{"formula": "NaTlAs2O6", "sg": "C2/c", "xc": "r²SCAN", "electrons per atom (filled shells, As 4p)": 1.3, "band centre from the valence band top (filled shells, As 4p) [eV]": -5.47, "electrons per atom (filled shells, O 2p)": 4.9, "band centre from the valence band top (filled shells, O 2p) [eV]": -3.20}
{"formula": "ScMgNi2", "sg": "Fm-3m", "xc": "r²SCAN", "electrons per atom (filled shells, Sc 3d)": 2.1, "band centre from the Fermi level (filled shells, Sc 3d) [eV]": -2.19, "electrons per atom (filled shells, Ni 3d)": 9.0, "band centre from the Fermi level (filled shells, Ni 3d) [eV]": -1.87}